Simulation summary

With r²SCAN, we obtain for C at the O position paired with interstitial Na (C(O)–Na(i)) in quartz (SiO2) (P3221) (charge -1) a Bader atomic charge at a single Si site (distance to defect centre: 3.3 Å) of 3.14 e, a Bader atomic charge at a single O site (distance to defect centre: 3.4 Å) of -1.64 e, a Bader atomic charge at a single Si site (distance to defect centre: 3.7 Å) of 3.14 e, a Bader atomic charge at a single O site (distance to defect centre: 3.9 Å) of -1.65 e, a Bader atomic charge at a single Si site (distance to defect centre: 4.0 Å) of 3.21 e and a Bader atomic charge at a single O site (distance to defect centre: 4.1 Å) of -1.64 e.
With r2SCAN on r2SCAN+rVV10 geometries, we obtain for a surface Si atom (bonded to 3 Si, and to O of the adsorbate; 0.6 Å below the adsorbate-free surface's top heavy atom) beside reacted N2O (split into N2 (with no bond to the surface) and O (on Si)) on Si(111) surface with each outermost Si atom capped by one H atom (coverage 0.87 per nm²) (remark: other products may be lower) a Bader charge on Si in the ground state of 0.76 e and a Bader charge of Si with the core hole (hole charge included) of -0.34 e.